Calculated properties

crystal & case & theory & remark & segregation energy from its most stable site in bulk W (negative if bound) [eV] \\
\hline
asymmetric Σ75 boundary between bcc W grains with (3 -4 0) and (2 -11 10) boundary planes, misorientation 52.2°, with an interstitial O atom & site ranked 1 of 117 from the most stable by a learned potential, 0.66 solute atoms per nm² & r²SCAN & not checked against measurements & -3.78 \\